Calculated properties

Within PBE+D3(BJ), Mo2SSe2Te (space group P3m1) (at 8 GPa) is found to have a change in volume of -9.932 %.
AlB2-type niobium diboride (space group P6/mmm) (under 10 GPa) was studied in DFT (PBE), where its change in volume equals -3.212 %.
CdPtH6 (space group R-3) (at 6 GPa) was studied in DFT (PBEsol), where its change in volume equals -11.63 %.
rhombohedral GeSb₂Se₂Te₂ (space group R3̄m) (under 1 GPa) was studied in DFT (PBEsol), where its change in volume equals -1.700 %.
hexagonal Al₂SSe (space group P6̄m2) (under 1 GPa) was studied in PBE+D3(BJ), where its change in volume equals -3.009 %.
trigonal In₂NiSn (space group P3m1) (under 8 GPa) was studied in DFT (PBE), where its change in volume equals -12.00 %.
trigonal SSe₂TeTi₂ (space group P3m1) (under 4 GPa) was studied in PBE+D3(BJ), where its change in volume equals -7.534 %.
Within DFT (PBE), trigonal C₄HfSi₃ (space group P3m1) (under 3 GPa) is found to have a change in volume of -1.577 %.
alpha-hafnium (under 1.5 GPa) was studied in DFT (PBEsol), where its change in volume equals -1.266 %.
tetragonal Cl₆GeK₂Sn (space group P4/mmm) (under 6 GPa) was studied in DFT (PBEsol), where its change in volume equals -14.68 %.
Within DFT (PBEsol), Sr2HfSnO6 (space group P4/mmm) (at 6 GPa) is found to have a change in volume of -3.282 %.
Within DFT (PBE), Co4GeTi (space group P-6m2) (at 10 GPa) is found to have a change in volume of -4.657 %.
Sc8AlInN10 (space group R-3m) (at 6 GPa) was studied in DFT (PBE), where its change in volume equals -2.807 %.
trigonal AlBGaN₃ (space group P3m1) (under 2.5 GPa) was studied in DFT (PBEsol), where its change in volume equals -1.089 %.
tetragonal CoRuSi₂ (space group P4/mmm) (under 6 GPa) was studied in DFT (PBEsol), where its change in volume equals -2.230 %.
Within DFT (PBEsol), rhombohedral GeSiSn₂ (space group R3m) (under 1.5 GPa) is found to have a change in volume of -2.469 %.
Within DFT (PBE), Na4BaN2 (space group I41/amd) (at 2 GPa) is found to have a change in volume of -5.487 %.
HfZr2SnS8 (space group I-4) (at 1 GPa) was studied in DFT (PBEsol), where its change in volume equals -0.967 %.
Within DFT (PBE), rhombohedral Mg₄O₇Zn₃ (space group R3m) (under 2 GPa) is found to have a change in volume of -1.228 %.
TaVN2 (space group P-6) (at 6 GPa) was studied in DFT (PBE), where its change in volume equals -2.007 %.
rhombohedral sodium bismuth sulfide (space group R3̄m) (under 4.5 GPa) was studied in DFT (PBEsol), where its change in volume equals -8.213 %.
tetragonal CaCu₂O₂ (space group I4₁/amd) (under 5 GPa) was studied in DFT (PBE), where its change in volume equals -6.186 %.
Within DFT (PBE), trigonal CdO₆Zn₅ (space group P3m1) (under 4 GPa) is found to have a change in volume of -3.075 %.
hexagonal AlTl₃ (space group P6̄m2) (under 2 GPa) was studied in DFT (PBE), where its change in volume equals -5.653 %.